Simulation summary

Q: What does PBEsol+DMFT give for a neutral Hf-on-Y antisite in YHfCo4 [F-43m] (24-atom cell)?
A: The largest lasting moment of a d shell in the paramagnet is 0.353 μB and the largest instantaneous moment of a d shell is 1.507 μB.